Computed values

methylated amorphous SiO2 (a model of SiOCH), with 2.8 Si-CH3 and 1.4 OH per nm², reaction O-H* + Ru(EtCp)2 → O-Ru(EtCp)* + EtCpH (Ru(EtCp)2 = bis(ethylcyclopentadienyl)ruthenium) at a full inhibitor layer of HCOOH (bound by HCOOH + OH* → CHO2* + H2O; 1.4 per nm²), less one molecule per cell,, 1.45 nm² cell by ωB97M-V//r²SCAN+rVV10 (remark: not checked against measurements; one patch of a glass that a learned potential made; the slab may have a lower form) => energy of the transition state with respect to the separated reactants 2.09 eV, E_a from the adsorbed state 2.83 eV, E_TS(inhibited) − E_TS(uninhibited), each at its best site 0.65 eV, reaction energy to the adsorbed products, relative to the separated reactants 1.25 eV, reaction energy from the separated reactants to the separated products 2.53 eV